Li11Nb12O36 (space group P1); r2SCAN shifted to the HSE06 gap; refractive index at 589 nm for light polarized at 41° to b 2.16; principal refractive index at 589 nm (5° from a) 2.23; 589 nm refractive index for polarization 34° off the c-axis 2.27
Ba$_2$ZnSe$_3$ (space group Pnma); r2SCAN+rVV10 shifted to the HSE06 gap; n (E ∥ a, λ = 589 nm) 2.50; real part of the refractive index for E ∥ b at 589 nm 2.55; real part of the refractive index for E ∥ c at 589 nm 2.51
Mg(ClO4)2·2H2O (space group C2/m); r2SCAN+rVV10 shifted to the HSE06 gap; principal refractive index at 589 nm (41° from a) 1.56; real part of the refractive index for E ∥ b at 589 nm 1.57; 589 nm refractive index for polarization 23° off the c-axis 1.58
LiSb$_3$O$_4$I$_2$ (space group Amm2); r2SCAN shifted to the HSE06 gap; n (E ∥ a, λ = 589 nm) 2.85; real part of the refractive index for E ∥ b at 589 nm 2.87; real part of the refractive index for E ∥ c at 589 nm 2.66
Na2Np2O7 (space group P21/c); r2SCAN shifted to the HSE06 gap; real part of the refractive index for E ∥ b at 589 nm 2.01; index of refraction at 589 nm almost perpendicular to the ab-plane 2.04; principal refractive index at 589 nm (3° from a) 2.04
AcNbVO$_6$ (space group C2); r2SCAN+U shifted to the HSE06 gap; 589 nm refractive index for polarization 26° off the c-axis 2.04; real part of the refractive index for E ∥ b at 589 nm 2.13; principal refractive index at 589 nm (27° from a) 2.23
Ba2CePaS6 (space group P21/c); r2SCAN+rVV10 shifted to the HSE06 gap; 589 nm index of refraction with vibration direction approximately normal to (100) 2.22; 589 nm refractive index for polarization 4° off the c-axis 2.22; real part of the refractive index for E ∥ b at 589 nm 2.23
Na3Tl3CoO8 (space group R-3m); r2SCAN shifted to the HSE06 gap; real part of the refractive index at 589 nm with the electric field perpendicular to c 2.47; real part of the refractive index for E ∥ c at 589 nm 2.10
AgCuCdCl$_4$ (space group Imma); r2SCAN shifted to the HSE06 gap; n (E ∥ a, λ = 589 nm) 1.96; real part of the refractive index for E ∥ b at 589 nm 2.02; real part of the refractive index for E ∥ c at 589 nm 1.97
LaAuTe$_2$ (space group Pbcm); r2SCAN+rVV10 shifted to the HSE06 gap; n (E ∥ a, λ = 589 nm) 4.29; real part of the refractive index for E ∥ b at 589 nm 4.31; real part of the refractive index for E ∥ c at 589 nm 4.85
Ba$_3$Ge$_2$As$_4$ (space group C2/c); r2SCAN+rVV10 shifted to the HSE06 gap; 589 nm refractive index for polarization 8° off the c-axis 3.64; real part of the refractive index for E ∥ b at 589 nm 3.67; 589 nm index of refraction with vibration direction approximately normal to (100) 4.22
wurtzite BeO (space group P63mc); r2SCAN shifted to the HSE06 gap; real part of the refractive index at 589 nm with the electric field perpendicular to c 1.68; real part of the refractive index for E ∥ c at 589 nm 1.70 [experiment: refractive index = 1.719 (bromellite (β, hexagonal), at 589 nm, in the basal plane), refractive index = 1.733 (bromellite (β, hexagonal), at 589 nm, along c)]
KH$_3$PO$_3$F (space group P2$_1$/c); r2SCAN shifted to the HSE06 gap; real part of the refractive index for E ∥ b at 589 nm 1.47; index of refraction at 589 nm almost perpendicular to the ab-plane 1.48; principal refractive index at 589 nm (5° from a) 1.49
Rb$_2$Mg$_2$BiSb (space group P4mm); r2SCAN+rVV10 shifted to the HSE06 gap; real part of the refractive index at 589 nm with the electric field perpendicular to c 3.41; real part of the refractive index for E ∥ c at 589 nm 3.35
Na$_2$LaBiO$_4$ (space group P2/m); r2SCAN shifted to the HSE06 gap; refractive index n at 589 nm for polarisation normal to (100) 2.08; real part of the refractive index for E ∥ b at 589 nm 2.24; real part of the refractive index for E ∥ c at 589 nm 2.25
LaTiO3Br (space group C2/m); r2SCAN shifted to the HSE06 gap; real part of the refractive index for E ∥ b at 589 nm 2.08; 589 nm refractive index for polarization 42° off the c-axis 2.09; principal refractive index at 589 nm (27° from a) 2.16
ordered LiTa$_{0.5}$Nb$_{0.5}$RuSi (space group P$\bar{4}$m2); r2SCAN shifted to the HSE06 gap; real part of the refractive index at 589 nm with the electric field perpendicular to c 6.10; real part of the refractive index for E ∥ c at 589 nm 6.18
Li$_4$PbNiO$_6$ (space group C2); r2SCAN+U shifted to the HSE06 gap; refractive index n for 589 nm light polarised normal to (001) 2.34; n (E ∥ a, λ = 589 nm) 2.44; real part of the refractive index for E ∥ b at 589 nm 2.48
TlCu(CO$_3$)(OH) (space group P6$_3$/m); r2SCAN+rVV10 shifted to the HSE06 gap; real part of the refractive index at 589 nm with the electric field perpendicular to c 1.84; real part of the refractive index for E ∥ c at 589 nm 1.91
Yb$_2$Te$_2$S$_2$O$_{13}$ (space group P$\bar{1}$); r2SCAN shifted to the HSE06 gap; index of refraction at 589 nm for light polarized almost perpendicular to the ac-plane 1.68; principal refractive index at 589 nm (15° from a) 1.73; 589 nm refractive index for polarization 13° off the c-axis 1.74
DyHIBr (space group R3m); r2SCAN+rVV10 shifted to the HSE06 gap; real part of the refractive index at 589 nm with the electric field perpendicular to c 2.33; real part of the refractive index for E ∥ c at 589 nm 2.26
Rb$_4$Dy$_3$NpS$_8$ (space group R$\bar{3}$m); r2SCAN+rVV10 shifted to the HSE06 gap; real part of the refractive index at 589 nm with the electric field perpendicular to c 2.53; real part of the refractive index for E ∥ c at 589 nm 2.15
FeTaO$_4$ (space group C2/m); r2SCAN+U shifted to the HSE06 gap; principal refractive index at 589 nm (5° from a) 2.10; real part of the refractive index for E ∥ b at 589 nm 2.15; index of refraction at 589 nm almost perpendicular to the ab-plane 2.18
GdIrI$_6$ (space group C2); r2SCAN+rVV10 shifted to the HSE06 gap; index of refraction at 589 nm almost perpendicular to the ab-plane 2.46; principal refractive index at 589 nm (6° from a) 2.56; real part of the refractive index for E ∥ b at 589 nm 2.57
KV2SbO8 (space group Pnma); r2SCAN shifted to the HSE06 gap; n (E ∥ a, λ = 589 nm) 1.99; real part of the refractive index for E ∥ b at 589 nm 1.91; real part of the refractive index for E ∥ c at 589 nm 1.97
CaCuO$_2$ (space group P2$_1$/c); r2SCAN shifted to the HSE06 gap; n (E ∥ a, λ = 589 nm) 1.92; real part of the refractive index for E ∥ b at 589 nm 2.40; refractive index n for 589 nm light polarised normal to (001) 2.47
Tl$_3$DyY$_2$Se$_6$ (space group C2/m); r2SCAN+rVV10 shifted to the HSE06 gap; n (E ∥ a, λ = 589 nm) 2.92; real part of the refractive index for E ∥ b at 589 nm 2.93; refractive index n for 589 nm light polarised normal to (001) 3.06
Cs2YScSe4 (space group P-3m1); r2SCAN+rVV10 shifted to the HSE06 gap; real part of the refractive index at 589 nm with the electric field perpendicular to c 2.51; real part of the refractive index for E ∥ c at 589 nm 2.39
CsKS (space group Pnma); r2SCAN+rVV10 shifted to the HSE06 gap; n (E ∥ a, λ = 589 nm) 1.98; real part of the refractive index for E ∥ b at 589 nm 1.96; real part of the refractive index for E ∥ c at 589 nm 1.98
Ac$_4$PdO$_7$ (space group C2/m); r2SCAN shifted to the HSE06 gap; 589 nm refractive index for polarization 63° off the c-axis 2.06; real part of the refractive index for E ∥ b at 589 nm 2.25; principal refractive index at 589 nm (21° from a) 2.33
Np$_2$H$_2$IBr$_3$ (space group P3m1); r2SCAN+rVV10 shifted to the HSE06 gap; real part of the refractive index at 589 nm with the electric field perpendicular to c 2.21; real part of the refractive index for E ∥ c at 589 nm 2.13
ordered Hg$_{0.5}$Zn$_{0.5}$Te (space group I$\bar{4}$2d); r2SCAN shifted to the HSE06 gap + spin-orbit coupling; real part of the refractive index at 589 nm with the electric field perpendicular to c 3.61; real part of the refractive index for E ∥ c at 589 nm 3.56